Calculated properties

Formula	Symmetry	Case	Theory	Remark	Formation energy [eV per atom]	observed
intermetallic SrCa2Al2	C2/m	-	r2SCAN	-	-0.2	-
Ge0.938Pd0.062S	Pnma	random substitutional alloy	r2SCAN+rVV10	The cell didn't keep the structure that is given, since its layers have bonded to each other (one Pd-S contact between them has closed from 3.23 to 2.46 Å), so its values are those of a distorted form	-0.3	-
Fe2VSn	Fm-3m	-	HSEsol	-	0.0	-
intermetallic Y4Mg3Fe	P4/mmm	-	r2SCAN	-	0.0	-
NiPd2	Immm	-	r2SCAN	-	0.0	-
jeppeite (K2O13Ti6)	-	-	r2SCAN0	-	-3.2	-
Li4Pu3TiS8 (lithium plutonium titanium sulfide)	C2/m	-	r2SCAN	-	-1.8	-
ZrCl3	P63/mcm	-	r2SCAN+D3	-	-2.1	ZrCl3 (ZrI3 type): formation enthalpy -710 kJ/mol